Simulation summary

- hexagonal La₂O₃, cadmium incorporated on the lanthanum sublattice: r²SCAN nearest-neighbour Cd–O distance, charge state +1 2.15 Å, off-center distance of the Cd dopant, charge state +1 0.47 Å, nearest-neighbour Cd–O distance, charge state -1 2.20 Å, off-center distance of the Cd dopant, charge state -1 0.31 Å, nearest-neighbour Cd–O distance, charge state -3 2.62 Å, off-center distance of the Cd dopant, charge state -3 0.29 Å